Calculated properties

| formula | symmetry | method | density [g/cm³] | mean distance to the nearest neighbour [Å] | lattice constant a [Å] | lattice constant b [Å] | lattice constant c [Å] | β of the conventional cell [°] |
|---|---|---|---|---|---|---|---|---|
| CuZrPO5 | C2/c | r2SCAN | 4.209 | 1.679 | 7.656 | 8.066 | 7.758 | 118.9 |